{"compound": "monolayer PbGeS2 in the SnS structure, Ge and S on top, Pb and S at the bottom", "system": "relaxed from a polar start", "method": "r²SCAN+rVV10", "remark": "not checked against measurements; another form is lower than the polar one", "lattice constant along the armchair direction [Å]": 4.361, "lattice constant along the zigzag direction [Å]": 3.888, "thickness between the outermost atomic planes [Å]": 2.77, "cation off-centering along the armchair direction [Å]": 0.423, "in-plane dipole moment per unit area (2D polarization) [pC/m]": 334, "vacuum-to-vacuum electrostatic potential step (top minus bottom) [V]": -1.365}
{"compound": "1L PbGeSSe (SnS-type, top Ge/S, bottom Pb/Se)", "system": "relaxed from a polar start", "method": "DFT-PBEsol", "remark": "not checked against measurements", "lattice constant along the armchair direction [Å]": 4.424, "lattice constant along the zigzag direction [Å]": 3.987, "thickness between the outermost atomic planes [Å]": 2.69, "cation off-centering along the armchair direction [Å]": 0.387, "in-plane dipole moment per unit area (2D polarization) [pC/m]": 292, "vacuum-to-vacuum electrostatic potential step (top minus bottom) [V]": -1.027}